Calculated properties

When one Ar guest atom on free-standing monolayer 1H-MoS2 with a top-and-bottom pair of V_S (closest possible) is calculated with r²SCAN+rVV10 (remark: bonds of the sheet break open; new bonds form within the sheet), the zero-point energy correction at the permeation transition state relative to the free gas is 0.034 eV.